According to PBEsol on rescaled r2SCAN geometries, a free-standing 1.77 nm thick (100) film of CoSi2 in Fm-3m (13 atomic layers, both faces Si-terminated, 300 K, current along [011]) (remark: not checked against measurements) has a ballistic conductance per width G/W at -0.2 eV relative to the Fermi level of 19.3 G₀/nm, a ballistic conductance per width G/W at -0.1 eV relative to the Fermi level of 19.7 G₀/nm, a ballistic conductance per width G/W at +0.1 eV relative to the Fermi level of 18.2 G₀/nm and a ballistic conductance per width G/W at +0.2 eV relative to the Fermi level of 17.0 G₀/nm. At the r2SCAN level, an O atom (bonded to 1 In and 2 Ga; 2.99 Å from the defect) at an O vacancy (charge 0; the missing O was bonded to 2 In and 1 Ga; nearest metals Ga at 1.6 Å, In at 2.0 Å, In at 2.6 Å, In at 2.9 Å and In at 3.7 Å) in amorphous In-Ga mixed oxide with a molar In-to-Ga ratio of 3:1 (remark: not checked against measurements; a learned potential made the glass; with the core hole its sign may differ) shows an O 1s BE shift (initial state only) vs. mean O BE of the defect-free film of 0.32 eV and an initial-state chemical shift of the O 1s XPS binding energy from the same atom's defect-free value of -0.19 eV.